DFT results

1. perovskite SrTiO3:In,Ta (1 In_Ti + 1 Ta_Ti per 8 f.u.), most favorable arrangement found, cell and ions relaxed, space group P1, pseudo-cubic axes with a ≤ b ≤ c, monodomain fixed-strain response at 0 K: PBEsol (remark: the same calculation in r2SCAN+rVV10 missed its lab check; functionals give different space groups; seems to include a switch that may be irreversible; the cell is polar, so this may be a frozen ferroelectric's response; omits the quantum motion that keeps real SrTiO3 non-polar) large-signal εr (E ∥ a, ±1 MV/cm) 182, induced dipole moment per unit volume along a at 1 MV/cm (stiffer bias polarity) 9.51 μC cm⁻², dielectric energy density under 1 MV/cm applied in the less polarizable sense along a 3.90 J/cm³, change in a-axis polarization from 0 to 1 MV/cm for the field polarity with the larger response 22.50 μC cm⁻², ESD at 1 MV/cm along a (softer bias polarity) 3.80 J/cm³
2. perovskite CaTiO3, (110) film at -2% biaxial strain, space group Pnma, pseudocubic axes a ≤ b, single domain at 0 K and fixed strain: LDA (remark: the same calculation in r2SCAN+rVV10 missed its lab check; r2SCAN+rVV10 overestimates undoped CaTiO3's permittivity) out-of-plane dielectric constant between fields of ±1 MV/cm 166, out-of-plane induced polarization at 1 MV/cm 14.65 μC cm⁻², out-of-plane energy storage density at 1 MV/cm 6.29 J/cm³
3. rutile TiO2 supercell (12 formula units) containing 1 oxygen vacancy and 2 In substituting for Ti, lowest arrangement found, stress-free, space group Pm, the ideal rutile cell's axes a ≤ b, single domain at 0 K and fixed strain: LDA (remark: the same calculation in r2SCAN+rVV10 missed its lab check; the rutile cell can't hold a distortion that may lower it; seems to include a switch that may be irreversible; the cell is polar, so this may be a frozen ferroelectric's response; undoped rutile TiO2 comes out much too soft) dielectric constant along c between fields of ±1 MV/cm 123, induced dipole moment per unit volume at 1 MV/cm along +c or −c, whichever is dielectrically stiffer 6.61 μC cm⁻², energy storage density at 1 MV/cm in the stiffer direction along the c axis 3.02 J/cm³, P_ind (1 MV/cm, c axis, softer polarity) 14.99 μC cm⁻², stored energy density W at E = 1 MV/cm (E ∥ c, softer sense) 6.59 J/cm³
4. rutile TiO2 with 2 Al for Ti and 1 O vacancy in 16 formula units, lowest arrangement found, (110) film strained 50% of the way to the lattice of SnO2, space group Cm, the ideal rutile cell's axes a ≤ b, single domain at 0 K and fixed strain: LDA (remark: the same calculation in r2SCAN+rVV10 missed its lab check; the rutile cell can't hold a distortion that may lower it; for one orientation of the dopants; the cell is polar, so this may be a frozen ferroelectric's response; undoped rutile TiO2 comes out much too soft) out-of-plane dielectric constant between fields of ±1 MV/cm 41.4, induced polarization along the film normal at E = 1 MV/cm (stiffer bias polarity) 3.55 μC cm⁻², energy density ∫E dP on charging to 1 MV/cm in the stiffer of the two out-of-plane directions 1.76 J/cm³
5. anatase TiO2 with 3 Sc for Ti and 1 interstitial Sc in 12 formula units, lowest arrangement found, stress-free, space group P1, the ideal anatase cell's axes a ≤ b, single domain at 0 K and fixed strain: PBEsol (remark: the same calculation in r2SCAN+rVV10 missed its lab check; seems to include a switch that may be irreversible; the cell is polar, so this may be a frozen ferroelectric's response) b-axis relative permittivity between −1 and +1 MV/cm 108, P_ind along b (E = 1 MV/cm, stiffer sense) 4.56 μC cm⁻², energy stored per unit volume in a 1 MV/cm field along the stiffer of the ±b directions 2.19 J/cm³, P_ind along b at 1 MV/cm (softer field polarity) 14.30 μC cm⁻², stored energy density U under an electric field of 1 MV/cm in the more polarizable sense along b 3.35 J/cm³
6. Pb-doped, O-deficient anatase TiO2 (1 Pb_Ti + 1 V_O in 8 f.u.), Cm symmetry, lowest in energy of the configurations tested, zero-stress cell, axes as in ideal anatase (a ≤ b), single domain at constant strain and 0 K: r2SCAN+rVV10 with PBEsol's Born charges and ε∞ (remark: this method missed its lab check; the anatase cell is partly reconstructed; the cell is polar, so this may be a frozen ferroelectric's response) large-signal εr (E ∥ a, ±1 MV/cm) 39.8, induced dipole moment per unit volume along a at 1 MV/cm 3.43 μC cm⁻², dielectric energy density under a field of 1 MV/cm applied along a 1.69 J/cm³
7. Ba-substituted perovskite SrHfO3 (4 Ba on Sr sites per 8 formula units), one quasi-random cell, stress-free, space group Pmm2, pseudocubic axes a ≤ b ≤ c, single domain at 0 K and fixed strain: LDA (remark: not checked against measurements) large-signal εr (E ∥ a, ±1 MV/cm) 43.0, induced dipole moment per unit volume along a at 1 MV/cm 3.72 μC cm⁻², dielectric energy density under a field of 1 MV/cm applied along a 1.85 J/cm³
8. TiO2 (structure type: anatase), monodomain epitaxial (101) film, misfit strain -3%, C2/m symmetry, ideal anatase cell setting, at 0 K and constant strain: LDA (remark: the same calculation in r2SCAN+rVV10 missed its lab check) out-of-plane dielectric constant between fields of ±1 MV/cm 55.0, out-of-plane induced polarization at 1 MV/cm 4.78 μC cm⁻², out-of-plane energy storage density at 1 MV/cm 2.38 J/cm³
9. perovskite SrTiO3 with 4 Ca for Sr in 8 formula units, one quasi-random cell, (001) film clamped to the lattice of SrVO3, space group Pm, pseudocubic axes a ≤ b, single domain at 0 K and fixed strain: LDA (remark: the same calculation in r2SCAN+rVV10 missed its lab check; the perovskite cell's tilts and polarity may come from its cation order; for one orientation of the dopants; seems to include a switch that may be irreversible; the cell is polar, so this may be a frozen ferroelectric's response; omits the quantum motion that keeps real SrTiO3 non-polar) out-of-plane dielectric constant between fields of ±1 MV/cm 326, induced polarization along the film normal at E = 1 MV/cm (stiffer bias polarity) 5.10 μC cm⁻², energy density ∫E dP on charging to 1 MV/cm in the stiffer of the two out-of-plane directions 2.40 J/cm³
10. Mg/Ta co-substituted anatase TiO2 with 1 Mg and 2 Ta on the Ti sublattice per 16 f.u., lowest-energy configuration in the search, zero-stress geometry, symmetry P-4m2, a ≤ b along the parent anatase axes, single-domain crystal at constant strain, 0 K: PBEsol (remark: the same calculation in r2SCAN+rVV10 missed its lab check) b-axis relative permittivity between −1 and +1 MV/cm 61.7, induced polarization ΔP along b at E = 1 MV/cm 5.38 μC cm⁻², energy storage density at 1 MV/cm along b 2.65 J/cm³
11. rutile TiO2, (100) film strained 25% of the way to the lattice of WO2, space group Pnnm, the ideal rutile cell's axes, single domain at 0 K and fixed strain: r2SCAN+rVV10 with PBEsol's Born charges and ε∞ (remark: this method missed its lab check; undoped rutile TiO2 comes out much too soft) out-of-plane dielectric constant between fields of ±1 MV/cm 176, out-of-plane induced polarization at 1 MV/cm 15.53 μC cm⁻², out-of-plane energy storage density at 1 MV/cm 7.29 J/cm³
12. perovskite (SrTiO3)_8 containing 6 Sr-site Y and 6 Ti-site Al, one quasi-random cell, stress-free, space group Pm, pseudocubic axes a ≤ b ≤ c, single domain at 0 K and fixed strain: r2SCAN+rVV10 with PBEsol's Born charges and ε∞ (remark: not checked against measurements; omits the quantum motion that keeps real SrTiO3 non-polar) large-signal εr (E ∥ a, ±1 MV/cm) 26.0, induced dipole moment per unit volume along a at 1 MV/cm 2.21 μC cm⁻², dielectric energy density under a field of 1 MV/cm applied along a 1.11 J/cm³
13. rutile cell of 8 TiO2 formula units in which 1 Sr and 2 Ta occupy Ti sites, lowest-energy configuration found, relaxed at zero stress, space group Cm, ideal rutile axes a ≤ b, single domain, clamped, 0 K: LDA (remark: the same calculation in r2SCAN+rVV10 missed its lab check; the cell is polar, so this may be a frozen ferroelectric's response; undoped rutile TiO2 comes out much too soft) dielectric constant along c between fields of ±1 MV/cm 45.1, induced dipole moment per unit volume at 1 MV/cm along +c or −c, whichever is dielectrically stiffer 3.84 μC cm⁻², energy storage density at 1 MV/cm in the stiffer direction along the c axis 1.90 J/cm³, P_ind (1 MV/cm, c axis, softer polarity) 3.97 μC cm⁻², stored energy density W at E = 1 MV/cm (E ∥ c, softer sense) 1.99 J/cm³
14. Ca-substituted perovskite SrTiO3 (4 Ca on Sr sites per 8 formula units), one quasi-random cell, (110) film clamped to the lattice of SrRuO3, space group P1, pseudocubic axes a ≤ b, single domain at 0 K and fixed strain: r2SCAN+rVV10 with PBEsol's Born charges and ε∞ (remark: this method missed its lab check; the perovskite cell's tilts and polarity may come from its cation order; functionals give different space groups; for one orientation of the dopants; the cell is polar, so this may be a frozen ferroelectric's response; omits the quantum motion that keeps real SrTiO3 non-polar) out-of-plane dielectric constant between fields of ±1 MV/cm 124, induced polarization along the film normal at E = 1 MV/cm (stiffer bias polarity) 8.95 μC cm⁻², energy density ∫E dP on charging to 1 MV/cm in the stiffer of the two out-of-plane directions 4.22 J/cm³
15. a (100) superlattice of rutile TiO2 and SnO2, 5 and 1 cation planes in turn, stress-free, space group P2, the ideal rutile cell's axes, single domain at 0 K and fixed strain: PBEsol (remark: the same calculation in r2SCAN+rVV10 missed its lab check; the rutile cell can't hold a distortion that may lower it; functionals disagree on whether it's polar; the cell is polar, so this may be a frozen ferroelectric's response; undoped rutile TiO2 comes out much too soft) mean out-of-plane relative permittivity over a field sweep of ±1 MV cm⁻¹ 57.7, out-of-plane polarisation induced by a field of 1 MV/cm 5.02 μC cm⁻², energy storage density at 1 MV/cm perpendicular to the layers 2.51 J/cm³
16. TiO2 in the rutile structure with Er on 1 of the Ti sites and H on 1 of the interstitial sites in 8 formula units, most stable of the configurations considered, sp. gr. P1, a ≤ b (ideal rutile axes), single domain at 0 K, cell fixed at its stress-free shape and volume: PBEsol (remark: the same calculation in r2SCAN+rVV10 missed its lab check; the cell is polar, so this may be a frozen ferroelectric's response; undoped rutile TiO2 comes out much too soft) dielectric constant along c between fields of ±1 MV/cm 81.1, induced dipole moment per unit volume at 1 MV/cm along +c or −c, whichever is dielectrically stiffer 6.84 μC cm⁻², energy storage density at 1 MV/cm in the stiffer direction along the c axis 3.37 J/cm³, P_ind (1 MV/cm, c axis, softer polarity) 7.34 μC cm⁻², stored energy density W at E = 1 MV/cm (E ∥ c, softer sense) 3.70 J/cm³